Computed values

1. Mg2P2O7 (P21/c): MS1 electron effective mass m* 0.46 mₑ